Computed values

At the DFT (PBEsol) level, GaN:Dy (33.3 cat%), layered hexagonal structure with the layers fixed flat (cell and ions relaxed to zero stress, single Ga32Dy16N48 SQS cell) (remark: not checked against measurements) shows a ΔE vs. wurtzite (B4) of 238.6 meV per formula unit.

At the DFT-LDA level, GaN:Yb (25 cat%), layered hexagonal structure with the layers fixed flat (cell and ions relaxed to zero stress, single Ga36Yb12N48 SQS cell) (remark: not checked against measurements) shows a ΔE vs. wurtzite (B4) of 285.2 meV per formula unit.

According to r2SCAN+rVV10, layered hexagonal (held flat) ZnO with Ca on 8.33% of the cation sites (stress-free, one quasi-random Zn44Ca4O48 cell) (remark: not checked against measurements) has a ΔE vs. wurtzite (B4) of 92.1 meV per formula unit.

At the HSE06 on r2SCAN+rVV10 geometries level, Zn/Nb co-doped rocksalt GaN with 4.17% Zn and 2.08% Nb on the cation sites (cell and ions relaxed to zero stress, single Ga45Zn2NbN48 SQS cell) (remark: the same calculation in r2SCAN+rVV10 missed its lab check) shows a ΔE vs. wurtzite (B4) of 895.0 meV per formula unit.

At the r2SCAN+rVV10 level, layered hexagonal Al0.75Sc0.25N (layers constrained to be planar) doped with 6.25% Mg on the cation sublattice and charge-compensated by 2.08% vacancies on the N sublattice (cell and ions relaxed to zero stress, single Al33Sc12Mg3N47 SQS cell) (remark: not checked against measurements) shows a ΔE vs. wurtzite (B4) of 80.6 meV per formula unit.

At the DFT-LDA level, hexagonal AlN (layered, sheets fixed flat) with an average In cation-site occupancy of 16.7% and the dopants in successively filled adjacent layers perpendicular to c (variable-cell relaxation to zero stress, Al40In8N48 supercell) (remark: not checked against measurements) shows a ΔE vs. wurtzite (B4) of 292.7 meV per formula unit.

At the r2SCAN+rVV10 level, Na/Al co-doped rocksalt ZnO with 16.7% Na and 16.7% Al on the cation sites (cell and ions relaxed to zero stress, single Zn32Na8Al8O48 SQS cell) (remark: this method missed its lab check) shows a ΔE vs. wurtzite (B4) of 9.7 meV per formula unit.

According to DFT (PBEsol), ZnO:Mg (41.7 cat%), layered hexagonal structure with the layers fixed flat (cell and ions relaxed to zero stress, single Zn28Mg20O48 SQS cell) (remark: not checked against measurements) has a ΔE vs. wurtzite (B4) of 37.1 meV per formula unit.

According to HSE06 on r2SCAN+rVV10 geometries, zinc blende GaN with Mg on 4.17% of the cation sites and Ti on 4.17% of the cation sites (stress-free, one quasi-random Ga44Mg2Ti2N48 cell) (remark: not checked against measurements) has a ΔE vs. wurtzite (B4) of 30.4 meV per formula unit.

At the DFT-LDA level, Ge-doped layered hexagonal GaN with charge-compensating cation vacancies (Ge on 18.8%, vacancies on 6.25% of cation sites), layers held flat (cell and ions relaxed to zero stress, single Ga36Ge9N48 SQS cell) (remark: not checked against measurements) shows a ΔE vs. wurtzite (B4) of 386.7 meV per formula unit.

At the r2SCAN+rVV10 level, zinc blende AlN with Mg on 4.17% of the cation sites and Ti on 4.17% of the cation sites (stress-free, one quasi-random Al44Mg2Ti2N48 cell) (remark: not checked against measurements) shows a ΔE vs. wurtzite (B4) of 62.0 meV per formula unit.

According to r2SCAN meta-GGA, Zn-Si co-doped h-BN-like AlN (8.33% Zn, 8.33% Si of cation sites), constrained to be planar (cell and ions relaxed to zero stress, single Al40Zn4Si4N48 SQS cell) (remark: not checked against measurements) has a ΔE vs. wurtzite (B4) of 267.4 meV per formula unit.

According to DFT-LDA, zinc blende Al0.83Sc0.17N with O on 6.25% of the anion sites and compensating vacancies on 2.08% of the cation sites (stress-free, one quasi-random Al39Sc8N45O3 cell) (remark: not checked against measurements) has a ΔE vs. wurtzite (B4) of 70.0 meV per formula unit.

At the r2SCAN+rVV10 level, Si-doped layered hexagonal GaN with charge-compensating cation vacancies (Si on 18.8%, vacancies on 6.25% of cation sites), layers held flat (cell and ions relaxed to zero stress, single Ga36Si9N48 SQS cell) (remark: not checked against measurements) shows a ΔE vs. wurtzite (B4) of 422.9 meV per formula unit.

At the DFT-LDA level, Sr-Zr co-doped h-BN-like GaN (8.33% Sr, 8.33% Zr of cation sites), constrained to be planar (cell and ions relaxed to zero stress, single Ga40Sr4Zr4N48 SQS cell) (remark: not checked against measurements) shows a ΔE vs. wurtzite (B4) of 366.3 meV per formula unit.

According to HSE06 on r2SCAN+rVV10 geometries, Zr-doped layered hexagonal GaN with charge-compensating cation vacancies (Zr on 12.5%, vacancies on 4.17% of cation sites), layers held flat (cell and ions relaxed to zero stress, single Ga40Zr6N48 SQS cell) (remark: not checked against measurements) has a ΔE vs. wurtzite (B4) of 309.3 meV per formula unit.